DFT results

GeSi₇ (R3); GFN1-xTB (tight binding); atomic volume: 20 Å³/atom
FeSbAsS (P4/nmm); DFT (PBE); atomic volume: 20 Å³/atom